Within r2SCAN+rVV10, the band of the in-plane vibration of H bonded to three Ru (mixed with the up-and-down vibration of H bonded to three Ru; the higher in wavenumber of 2 such; one mode per cell) at the reacting site after the step C5H5* → C5H4* + H* (earlier: Cp is adsorbed alone) on Ru(0001) with no preadsorbed species (simulation cell of 1.0 nm²) (remark: the product may have lower forms) is found to have a contrib. of named motion to band of 79 %.
Within r2SCAN, Ga on As's site next to interstitial Li in zinc-blende GaAs (F-43m) (charge 0, Cs but nearly C3v symmetry, local vibrational mode: the 2nd highest of 4) (remark: a nearby empty level may soften the modes too much) is found to have a harmonic frequency shift on replacing the defect's ⁷Li with ⁶Li of 25.3 cm^-1.
A Ta–Y defect pair (TaZr–YZr) in baddeleyite (zirconia) (q = 0) was studied in r2SCAN, where its Q_O (Bader, single atom at r = 0.6 Å from the defect centre) equals -1.25 e, its q_Bader(O) averaged over 2 atoms 2.4 Å from the defect center equals -1.31 e, its Q_O (Bader, single atom at r = 2.5 Å from the defect centre) equals -1.31 e, its Q_Zr (Bader, single atom at r = 2.8 Å from the defect centre) equals 2.66 e, its Q_O (Bader, single atom at r = 2.8 Å from the defect centre) equals -1.26 e and its Q_O (Bader, single atom at r = 2.9 Å from the defect centre) equals -1.35 e.
Within r2SCAN, a Ga dangling bond (backed by three N) near the interface of Al2O3 on Al0.25Ga0.75N(0001) (0.9 Å into the Al0.25Ga0.75N from interface 1, the Ga face, (0001), of Al0.25Ga0.75N against Al2O3, total charge 0, reaction: among the atoms of Ga-F + H2O, a step that breaks Ga-F, O-Al, Al-F and O-H and forms O-H, Al-O and Al-F) (remark: one path at one site in one model; a more direct path may be much lower; not checked against measurements) is found to have an activation energy of the reverse reaction of 1.04 eV.